Simulation summary

[r²SCAN] HfZrO4 (Pc), Au on Hf's site, net spin 0 μB at charge +1 and 1 μB at charge 0 (remark: such barriers missed their lab check, and real ones can be far lower): activation barrier for capture of an electron at charge +1, Marcus model = 1.39 eV
[HSE06] 4H-SiC, native C interstitial next to a native C interstitial, net spin 0 μB at charge +2 and 1 μB at charge +1 (remark: such barriers missed their lab check, and real ones can be far lower): activation barrier for capture of an electron at charge +2, Marcus model = 2.24 eV, classical thermal barrier for hole capture from the 1D configuration-coordinate model, starting charge state +1 = 0.02 eV, ΔEb for h⁺ capture (Marcus), initial charge state +1 = 0.03 eV
[HSE06] monoclinic HfO₂ (No. 14), Ni interstitial, net spin 1 μB at charge +1 and 0 μB at charge 0 (remark: a lower electronic state was found; other motions may carry the capture; one vibration describes it poorly; the host also self-traps holes; such barriers missed their lab check, and real ones can be far lower): ΔEb for h⁺ capture (Marcus), initial charge state 0 = 0.97 eV
[DD-r2SCAN] cubic In₂O₃, Co-on-In substitution, on the In site with 6 O neighbours at a mean 2.18 Å, net spin 1 μB at charge +1 and 2 μB at charge 0, in a metastable form at charge 0 (remark: a lower electronic state was found; such barriers missed their lab check, and real ones can be far lower): activation barrier for capture of an electron at charge +1, Marcus model = 0.31 eV